Calculated properties

* neodymium yttrium oxide NdYO₃ (Pnma): r2SCAN ΔHf -3.71 eV atom⁻¹
* scandium titanium carbide Sc₂TiC₃ (P3̄m1), spin-orbit: if heavy: r²SCAN with the coupling to phonons r2SCAN electronic specific heat coefficient γ, including any spin-orbit correction 10.25 mJ/(mol K²)
* potassium barium niobium oxide KBa₂Nb₄O₁₂ (I4/mmm): r2SCAN RMS Fermi velocity vF,rms 5.04 10⁵ m/s, a-axis plasma frequency 2.74 eV, ωp,b 2.74 eV, ωp,c 2.87 eV
* AlRbGe₂O₆ (I4₁/a), temperature: 300: Boltzmann equation in PET-MAD, on a structure that the potential relaxed and DFT didn't direction-averaged lattice thermal conductivity at 300 K from the phonon BTE with a machine-learning interatomic potential 0.95 W/m-K, phonon thermal conductivity in the direction of highest conductivity at 300 K from Boltzmann transport calculations with an ML potential 1.01 W/m-K, Boltzmann-transport lattice thermal conductivity κl along the poorest-conducting direction at 300 K from a machine-learned force field 0.92 W/m-K, ratio of maximum to minimum directional lattice thermal conductivity at 300 K from the Boltzmann transport equation with a machine learning interatomic potential 1.10, isotopically pure mean κL at 300 K (MLIP, BTE) 0.95 W/m-K, average phonon linewidth-to-frequency ratio at 300 K from the Boltzmann transport equation with a machine-learned interatomic potential 4.91 %
* Sc-Hf-Pd compound ScHfPd₆ (Fm3̄m), (331) face: r2SCAN surface energy 2.03 J/m2
* Zn₃Li₅NaSe₃S₃ (P31m): r2SCAN ΔHf -1.23 eV atom⁻¹
* Sr7Y2O10 (R-3m): HSE06 calculated VBM–CBM gap 4.82 eV
* Al₅Zn₃SiSb₃Te₄ (Pm): HSE06 calculated minimum vertical gap between the valence and conduction bands 1.75 eV
* Ga₂In₆SeS₇ (P1): r²SCAN+rVV10 calculated minimum vertical gap between the valence and conduction bands 2.11 eV
* Ca₃Li₂Ge₂Te₄Se₂ (R3̄m): r²SCAN+rVV10 calculated VBM–CBM gap 1.65 eV
* cadmium sulfide CdS₂ (P6₃/mmc), (202̄1) face: r²SCAN+D4 (remark: perhaps lowered by a distortion) surface energy 0.27 J/m2
* Nb-Au-In compound Nb₉AuIn (I4mm): r2SCAN V/N 18.3 A^3/atom
* platinum hafnium zirconium sulfide PtHf₅Zr₆S₂₄ (P3̄1m): HSE06+D3 calculated VBM–CBM gap 1.50 eV
* ZnCoSe2 (P-4m2): r2SCAN max. atomic moment 2.30 μB, volume magnetization μ0M 0.00 T, energy change from FM to the most stable non-FM ordering -126 meV per magnetic atom
* calcium platinum oxide CaPtO₃ (Cmcm), temperature: 300: r2SCAN lattice thermal conductivity along [001] at 300 K obtained by solving the BTE with r2SCAN force constants 21.91 W/m-K, κ_lat/α_linear (r2SCAN, 300 K) 3.60 MW/m
* BF₁₃SeOC₂ (P1), (010) face: r²SCAN+D4 surface energy 0.05 J/m2